First-principles data

Within anisotropic Eliashberg theory in PBEsol, CuS2 (Pnnm) is found to have an anisotropic Eliashberg Tc of 0.5 K. In the lab, CuS2 (pyrite, Pa-3) shows a superconducting temperature of 1.5 K (single crystal, electrical resistivity).

B6Mo2Sc (R-3m) was studied in anisotropic Eliashberg theory in PBEsol, where its anisotropic Eliashberg Tc equals 9.2 K.